a-HfO2 (6.7 OH/nm²), MoOF4 adsorbed, 1.19 nm² periodic slab model by transition-state theory on r²SCAN+rVV10 (remark: not checked against measurements; includes a rearrangement of the surface; one patch of a glass that a learned potential made; the adsorbed molecule has a nearly broken bond) => Ea(molecular desorption, 250 °C) in the Arrhenius rate law 2.28 eV, log10 of the pre-exponential factor for molecular desorption in s⁻¹ at 250 °C 17.9, common logarithm of k_des in s⁻¹ for the molecularly adsorbed species leaving intact at 150 °C -9.2, common logarithm of k_des in s⁻¹ for the molecularly adsorbed species leaving intact at 250 °C -4.0, common logarithm of k_des in s⁻¹ for the molecularly adsorbed species leaving intact at 350 °C -0.5, common logarithm of k_des in s⁻¹ for the molecularly adsorbed species leaving intact at 450 °C 2.0
bare molybdenum(110), MoCl5 adsorbed on a full inhibitor layer of C6H6 (bound by C6H6 → C6H5* + ½ H2; 2.6 per nm²), less one molecule per cell,, 1.54 nm² periodic slab model by transition-state theory on optB88-vdW//r²SCAN+rVV10 (remark: not checked against measurements; with estimated vibrations) => Ea(molecular desorption, 400 °C) in the Arrhenius rate law 5.83 eV, common logarithm of k_des in s⁻¹ for the molecularly adsorbed species leaving intact at 250 °C -38.1, common logarithm of k_des in s⁻¹ for the molecularly adsorbed species leaving intact at 400 °C -25.6, common logarithm of k_des in s⁻¹ for the molecularly adsorbed species leaving intact at 550 °C -17.6
hydroxylated m-ZrO2(-111) with 4.5 bridging OH/nm², tetrakis(dimethylamido)hafnium adsorbed on a full inhibitor layer of aniline (bound by aniline + OH* → C6H6N* + H2O; 2.3 per nm²), less one molecule per cell,, 1.33 nm² periodic slab model by transition-state theory on optB88-vdW//r²SCAN+rVV10 (remark: not checked against measurements; with estimated vibrations) => Ea(molecular desorption, 250 °C) in the Arrhenius rate law 1.22 eV, common logarithm of k_des in s⁻¹ for the molecularly adsorbed species leaving intact at 150 °C 4.5, common logarithm of k_des in s⁻¹ for the molecularly adsorbed species leaving intact at 250 °C 7.3, common logarithm of k_des in s⁻¹ for the molecularly adsorbed species leaving intact at 350 °C 9.2
bare platinum(111), MoCl5 adsorbed on a full inhibitor layer of aniline (bound by aniline → aniline*; 1.8 per nm²), less one molecule per cell,, 1.67 nm² periodic slab model by transition-state theory on rev-vdW-DF2//r²SCAN+rVV10 (remark: not checked against measurements; with estimated vibrations) => Ea(molecular desorption, 400 °C) in the Arrhenius rate law 2.88 eV, common logarithm of k_des in s⁻¹ for the molecularly adsorbed species leaving intact at 250 °C -9.6, common logarithm of k_des in s⁻¹ for the molecularly adsorbed species leaving intact at 400 °C -3.4, common logarithm of k_des in s⁻¹ for the molecularly adsorbed species leaving intact at 550 °C 0.5
clean TiN(100), MoO2Br2 adsorbed on a full inhibitor layer of aniline (bound by aniline → C6H6N* + ½ H2; 4.5 per nm²), less one molecule per cell,, 1.78 nm² periodic slab model by transition-state theory on optB88-vdW//r²SCAN+rVV10 (remark: not checked against measurements; with estimated vibrations) => Ea(molecular desorption, 400 °C) in the Arrhenius rate law 3.60 eV, common logarithm of k_des in s⁻¹ for the molecularly adsorbed species leaving intact at 250 °C -15.6, common logarithm of k_des in s⁻¹ for the molecularly adsorbed species leaving intact at 400 °C -7.9, common logarithm of k_des in s⁻¹ for the molecularly adsorbed species leaving intact at 550 °C -3.0
a-SiO2 (4.1 OH/nm²), dimethylbis(methylcyclopentadienyl)hafnium adsorbed on a full inhibitor layer of bis(dimethylamino)dimethylsilane (bound by SiMe2(NMe2)2 + H* → SiC4H12N* + C2H7N; 2.1 per nm²), 1.45 nm² periodic slab model by transition-state theory on HSE06-D3(BJ)//r²SCAN+rVV10 (remark: not checked against measurements; one patch of a glass that a learned potential made; the slab has a lower form; with estimated vibrations) => Ea(molecular desorption, 250 °C) in the Arrhenius rate law 0.85 eV, common logarithm of k_des in s⁻¹ for the molecularly adsorbed species leaving intact at 150 °C 8.2, common logarithm of k_des in s⁻¹ for the molecularly adsorbed species leaving intact at 250 °C 10.2, common logarithm of k_des in s⁻¹ for the molecularly adsorbed species leaving intact at 350 °C 11.5
amorphous Al2O3 with 7.2 OH per nm², bis(ethylcyclopentadienyl)ruthenium adsorbed on a full inhibitor layer of acetylacetone (enol) (bound by Hacac + OH* → C5H7O2* + H2O; 3.6 per nm²), less one molecule per cell,, 1.11 nm² cell by transition-state theory on optB88-vdW//r²SCAN+rVV10 (remark: not checked against measurements; one patch of a glass that a learned potential made; the slab has a lower form; with estimated vibrations) => Ea(molecular desorption, 250 °C) in the Arrhenius rate law 0.83 eV, common logarithm of k_des in s⁻¹ for the molecularly adsorbed species leaving intact at 150 °C 8.3, common logarithm of k_des in s⁻¹ for the molecularly adsorbed species leaving intact at 250 °C 10.2, common logarithm of k_des in s⁻¹ for the molecularly adsorbed species leaving intact at 350 °C 11.5
amorphous Si3N4 film surface with NH2 and NH site densities of 4.3 and 4.3 nm⁻², respectively, Mo(CO)6 adsorbed on a full inhibitor layer of 1,2,4-triazole (bound by triazole + NH2* → C2H2N3* + NH3; 3.4 per nm²), 1.16 nm² periodic slab model by transition-state theory on r²SCAN+rVV10 (remark: not checked against measurements; one patch of a glass that a learned potential made; the slab has a lower form; with estimated vibrations) => Ea(molecular desorption, 250 °C) in the Arrhenius rate law 0.55 eV, log10 of the pre-exponential factor for molecular desorption in s⁻¹ at 250 °C 16.4, common logarithm of k_des in s⁻¹ for the molecularly adsorbed species leaving intact at 150 °C 9.9, common logarithm of k_des in s⁻¹ for the molecularly adsorbed species leaving intact at 250 °C 11.1, common logarithm of k_des in s⁻¹ for the molecularly adsorbed species leaving intact at 350 °C 12.0
bare tungsten(110), tetrakis(dimethylamido)hafnium adsorbed on a full inhibitor layer of 1,2,4-triazole (bound by triazole → C2H3N3*; 2.7 per nm²), less one molecule per cell,, 1.48 nm² periodic slab model by transition-state theory on rev-vdW-DF2//r²SCAN+rVV10 (remark: not checked against measurements; with estimated vibrations) => Ea(molecular desorption, 250 °C) in the Arrhenius rate law 1.72 eV, common logarithm of k_des in s⁻¹ for the molecularly adsorbed species leaving intact at 150 °C 3.1, common logarithm of k_des in s⁻¹ for the molecularly adsorbed species leaving intact at 250 °C 7.1, common logarithm of k_des in s⁻¹ for the molecularly adsorbed species leaving intact at 350 °C 9.7
bare ruthenium(0001), tetraisopropoxohafnium adsorbed on a full inhibitor layer of butanethiol (bound by BuSH → C4H9S* + ½ H2; 5.7 per nm²), less one molecule per cell,, 1.57 nm² periodic slab model by transition-state theory on r²SCAN+rVV10 (remark: not checked against measurements; with estimated vibrations) => Ea(molecular desorption, 250 °C) in the Arrhenius rate law 0.92 eV, log10 of the pre-exponential factor for molecular desorption in s⁻¹ at 250 °C 19.9, common logarithm of k_des in s⁻¹ for the molecularly adsorbed species leaving intact at 150 °C 8.8, common logarithm of k_des in s⁻¹ for the molecularly adsorbed species leaving intact at 250 °C 11.0, common logarithm of k_des in s⁻¹ for the molecularly adsorbed species leaving intact at 350 °C 12.4